{"formula": "MnCmGeO5", "sg": "P-1", "xc": "r2SCAN+U", "sizes of spin moments (with spin-orbit coupling, Mn) [μB]": 3.30, "sizes of spin moments (with spin-orbit coupling, Cm) [μB]": 6.19, "net spin moment (with spin-orbit coupling) [μB per formula unit]": 2.84}
{"formula": "barium hafnium ruthenium oxide (BaHfRuO6)", "sg": "P312, no. 149", "xc": "DFT (r2SCAN)", "field gradient Vzz (Ba) [×10²¹ V/m²]": -6.38, "field gradient's asymmetry (Ba)": 0.30, "quadrupole coupling size (Ba) [MHz]": 36.4, "highest NQR line (Ba) [MHz]": 18.5, "field gradient Vzz (Hf) [×10²¹ V/m²]": 13.1, "field gradient's asymmetry (Hf)": 0.11}